Simulation summary

We ran r2SCAN meta-GGA on gallium on the tin site (Ga_Sn) in YRh5SnP2 (P4/mmm, #123) (sublattice concentration 1/4) and found that its DOS near E_F (about ±0.4 eV) is 0.431 states/eV per atom.
When a neutral strontium vacancy (V_Sr) in SrIn4Ga3 (P4/mmm, #123) (32 atoms/cell) is calculated with BEEF-vdW, the DOS near E_F (about ±0.4 eV) is 0.349 states/eV per atom.
We ran HSE06 hybrid DFT on sulfur on the boron site (S_B) in Fe7B3 (P6_3mc, #186) (sublattice concentration 1/12) and found that its DOS near E_F (about ±0.4 eV) is 0.266 states/eV per atom, its spin polarization P close to the Fermi level is -32.48 %, its cell spin magnetic moment is 68.24 μB and its maximum site-projected spin moment is 2.803 μB.
When ordered Ta0.5Nb0.5Mo3 (P4/mmm, #123) is calculated with HSE06 hybrid DFT, the DOS near E_F (about ±0.4 eV) is 0.409 states/eV per atom.
We ran MS2 on a neutral carbon vacancy (V_C) (next to 4 Si) in SnSi4C (Cm, #8) (36 atoms/cell) and found that its DOS near E_F (about ±0.4 eV) is 0.172 states/eV per atom.
When neutral aluminum on the copper site (Al_Cu) (next to 4 Al, 1 Cu and 3 Ni) in Ni3Cu3Al2 (R3m, #160) (32 atoms/cell) is calculated with AM05, the DOS near E_F (about ±0.4 eV) is 0.501 states/eV per atom.
We ran DFT-LDA on TiNbMo5 (Fmm2) and found that its DOS near E_F (about ±0.4 eV) is 0.837 states/eV per atom.
We ran DFT-LDA on iridium on the yttrium site (Ir_Y) in AlB2-type YB2 (sublattice concentration 1/8) and found that its DOS near E_F (about ±0.4 eV) is 0.224 states/eV per atom.
We ran HSE12 on TaNb8 (I4/mmm, #139) and found that its DOS near E_F (about ±0.4 eV) is 1.095 states/eV per atom.
When copper on the cobalt site (Cu_Co) in Co2AuS4 (I4_1/amd, #141) (sublattice concentration 1/8) is calculated with DFT (PBEsol), the DOS near E_F (about ±0.4 eV) is 0.493 states/eV per atom.
When molybdenum on the iron site (Mo_Fe) in FeB (Cmcm, #63) (sublattice concentration 1/12) is calculated with r2SCAN meta-GGA, the DOS near E_F (about ±0.4 eV) is 0.458 states/eV per atom, the spin polarization P close to the Fermi level is -42.66 %, the cell spin magnetic moment is 22.86 μB and the maximum site-projected spin moment is 2.253 μB.
We ran r2SCAN+D3(BJ) on tantalum on the palladium site (Ta_Pd) in B2 PdCu (sublattice concentration 1/16) (remark: doubtful: the average over energy may be far from the value at the Fermi level itself, and can even change the other way) and found that its DOS near E_F (about ±0.4 eV) is 0.405 states/eV per atom.
When ScIr3B2 (P6/mmm, #191) is calculated with HSE03 (remark: doubtful: the cell's symmetry or starting geometry may have kept it from a lower structure), the DOS near E_F (about ±0.4 eV) is 0.197 states/eV per atom.
We ran DFT (PBEsol) on MoW6Al (C2/m, #12) and found that its DOS near E_F (about ±0.4 eV) is 0.572 states/eV per atom.
We ran OFR2 on GdAuCu4 (F-43m, #216) and found that its DOS near E_F (about ±0.4 eV) is 0.487 states/eV per atom, its spin polarization P close to the Fermi level is -8.55 % and its maximum site-projected spin moment is 6.689 μB.
We ran DFT (PBEsol) on a neutral Pt vacancy in MnPt2Cu5 (Pbam) (32-atom cell) and found that its DOS near E_F (about ±0.4 eV) is 0.371 states/eV per atom, its spin polarization P close to the Fermi level is -3.94 %, its cell spin magnetic moment is 0.104 μB and its maximum site-projected spin moment is 3.719 μB.
We ran HSEsol on gallium on the silicon site (Ga_Si) in Heusler MnCo2Si (sublattice concentration 1/8) and found that its DOS near E_F (about ±0.4 eV) is 0.321 states/eV per atom, its spin polarization P close to the Fermi level is 15.35 %, its cell spin magnetic moment is 39.98 μB and its maximum site-projected spin moment is 3.459 μB.
When VIr2Te6 (C2/m, #12) is calculated with N12, the DOS near E_F (about ±0.4 eV) is 0.574 states/eV per atom, the spin polarization P close to the Fermi level is 25.75 % and the maximum site-projected spin moment is 1.423 μB.
We ran DFT-LDA on VCo2Ga (Fm-3m) and found that its DOS near E_F (about ±0.4 eV) is 0.999 states/eV per atom and its spin polarization P close to the Fermi level is 19.14 %.
We ran r2SCAN meta-GGA on Mn3Fe3Ge2 (P-6m2, #187) and found that its DOS near E_F (about ±0.4 eV) is 0.726 states/eV per atom, its spin polarization P close to the Fermi level is -33.65 % and its maximum site-projected spin moment is 3.386 μB.
We ran DFT (PBEsol) on a neutral interstitial hydrogen atom (H_i) in LaRuGe (P4/nmm, #129) (24 atoms/cell) and found that its DOS near E_F (about ±0.4 eV) is 0.664 states/eV per atom.
When tellurium on the selenium site (Te_Se) (next to 1 In and 3 Sn) in In3Sn3Se8 (R-3m, #166) (sublattice concentration 1/16) is calculated with r2SCAN meta-GGA, the DOS near E_F (about ±0.4 eV) is 0.375 states/eV per atom.
We ran DFT (PBEsol) on Co substituting for Pt (4-fold site) in Ba2Pt3CuGe4 (C222) (1 in 9) and found that its DOS near E_F (about ±0.4 eV) is 0.545 states/eV per atom.
When YB4 (P4/mbm, #127) is calculated with HLE17, the DOS near E_F (about ±0.4 eV) is 0.121 states/eV per atom.